DFT results

polar orthorhombic (Pca21) HfO2 with Mg on 6.25% of the cation sites and compensating vacancies on 3.12% of the O sites, clamped to the polar phase's (001) plane at -2% biaxial strain, in its own lowest orientation, one quasi-random Hf30Mg2O62 cell / HSE06 on r²SCAN+rVV10 geometries (remark: not checked against measurements) / calculated VBM–CBM gap (counting any defect levels) 5.43 eV
HfO2 (polar orthorhombic, No. 29) doped with Y and Mo on 6.25% and 3.12% of the cation sites respectively, fully relaxed Hf29Y2MoO64 supercell, one special quasi-random structure / DFT-PBEsol (remark: not checked against measurements) / calculated VBM–CBM gap (counting any defect levels) 1.85 eV
monoclinic HfO2 (P21/c) with compensating vacancies on 1.56% of the O sites and 6.25 cat.% Y successively filling adjacent cation planes perpendicular to the b axis of the polar phase, unstrained Hf30Y2O63 supercell / hybrid DFT (HSE06) (remark: not checked against measurements) / calculated VBM–CBM gap (counting any defect levels) 5.27 eV
Mg-doped AlN in the planar-constrained layered hexagonal phase (18.8% cation substitution, compensating vacancies at 6.25% of N sites), fully relaxed Al39Mg9N45 supercell, one special quasi-random structure / HSE06 on r²SCAN+rVV10 geometries (remark: this method missed its lab check) / calculated VBM–CBM gap (counting any defect levels) 1.46 eV
La/P co-substituted HfO2 (monoclinic, P21/c) with cation fractions of 3.12% and 3.12%, respectively, fully relaxed Hf30LaPO64 supercell, one special quasi-random structure / DFT (LDA) (remark: not checked against measurements) / calculated VBM–CBM gap (counting any defect levels) 3.99 eV